Calculated properties

Q: What does DFT (r2SCAN) give for trigonal Cu2KP2Th [P-3m1]?
A: The unscreened Drude plasma energy is 2.51 eV, the lowest principal unscreened plasma frequency is 0.69 eV, the ħω of the lowest plasmon is 0.71 eV, the interband transition threshold is 0.79 eV, the transparency bandwidth above the plasmon resonance is 0.09 eV and the fraction of incident sunlight absorbed by an opaque specimen is 63 %.

Task: estimate the DFT (r2SCAN) result for orthorhombic Mg2SnZn2 [Cmmm].
Answer: unscreened Drude plasma energy 8.39 eV, lowest principal unscreened plasma frequency 7.50 eV, ħω of the lowest plasmon 12.41 eV, negative of the ratio of the real to the imaginary part of the permittivity at 633 nm 0.35, fraction of incident sunlight absorbed by an opaque specimen 20 % and T_vis of a 10 nm film 13 %

Q: What does DFT (r2SCAN) give for tetragonal Hf4Zr5 [I4/mmm]?
A: The unscreened Drude plasma energy is 5.11 eV, the ħω of the lowest plasmon is 16.50 eV, the negative of the ratio of the real to the imaginary part of the permittivity at 633 nm is 0.32, the fraction of incident sunlight absorbed by an opaque specimen is 37 %, the T_vis of a 10 nm film is 28 % and the spectral width of the hyperbolic regime is 0.00 eV.

Task: estimate the DFT (r2SCAN) result for trigonal Al7GaZn4 [P-3m1].
Answer: unscreened Drude plasma energy 9.99 eV, lowest principal unscreened plasma frequency 9.79 eV, ħω of the lowest plasmon 14.94 eV, negative of the ratio of the real to the imaginary part of the permittivity at 633 nm 1.4, fraction of incident sunlight absorbed by an opaque specimen 11 % and T_vis of a 10 nm film 8 %